Calculated properties

Calculations on ZnWSe4 in Pnc2 with revTPSS yield a density of states within about 0.4 eV of the Fermi level of 0.419 states/eV per atom. Calculations on the (001) surface of NiCr2S4 in C2/m (15.4 Å film) with PBEsol yield a net magnetic moment of 0.52 μB per atom. Calculations on TiVS₂ in P3̄1m, #162 with PBEsol yield a calculated band gap of 0.00 eV. With PET-OMat-S (machine-learned potential), we obtain for the (112̄0) surface of SrAu₂Ga₂Sn in P3̄m1, #164 (9.0 Å film) a surface energy of 0.51 J/m².